Computed values

Within r²SCAN, MnCoNi14 [Amm2, No. 38] (uniaxially strained by -1.2% along [010]) is found to have a maximum distance from Co to its first-shell neighbors of 2.493 Å and a mean transverse strain ε_trans of 0.334 %.
Within HSE06, Ca3Fe2O4Cl2 [I4/mmm, No. 139] (in the Sr3Fe2O4Cl2 lattice) is found to have a net magnetization of 0.73 Bohr magnetons per atom.
C8H7IO2Ru [P-1, No. 2] was studied in HSE06+D3(BJ), where its me* equals 2.09 mₑ.
Zr3GeP [Cm, No. 8] (ordered Cm structure with 50% unlike-atom pairs) was studied in PET-OMAD-S (machine-learned potential), where its S-wave velocity of the polycrystalline material equals 2.518 km/s and its Debye temperature from elastic constants equals 312.1 K.
Ti6ZnGa [Pm-3, No. 200] ((001) biaxial strain, ε = +3%) was studied in GGA-PBEsol, where its electronic density of states near the Fermi level (within about 0.2 eV) equals 0.938 states/eV per atom, its strain energy per atom equals 19.95 meV per atom and its mean in-plane normal stress in the tension-positive convention equals 7.274 GPa.
Within GGA-PBEsol, Ir5RhCo10 [C222, No. 21] is found to have an electronic density of states near the Fermi level (within about 0.4 eV) of 1.472 states/eV per atom, a spin polarization near the Fermi level of -8.86 % and a highest spin magnetic moment among all atomic sites of 1.329 Bohr magnetons.
Within r²SCAN, SbGa3Se4Te2 [Cm] (+0.8% uniaxial strain along [100]) (remark: doubtful) is found to have a harmonic mean of the directional hole effective masses of 0.823 mₑ.
Within r²SCAN+rVV10, Pb2CdBr6 [P-31m, No. 162] (uniaxially strained by -1.5% along [11-20]) is found to have a unit-cell edge length c of 6.368 Å, a mass density of 5.584 g/cm^3, an avg. NN distance rNN of 2.854 Å, a shortest Br–X distance (X in the first shell) of 2.801 Å, a maximum distance from Br to its first-shell neighbors of 3.040 Å and a mean transverse strain ε_trans of 0.514 %.